Q: What does r2SCAN+rVV10 give for PdCo3GeSi3 [R3]?
A: The volume is 12 Å³ per atom.